compound & functional & remark & energy of substitutional Mn above the most favourable Mn configuration there [eV] & energy of the Mn–vacancy complex on Cu sites above the most stable Mn configuration there [eV] \\
\hline
Mn diffusion along the symmetrical [1-10] tilt boundary (Σ = 3, (111) boundary plane) in face-centred cubic Cu & DFT-r2SCAN & this method missed its lab check & 0.00 & 1.13 \\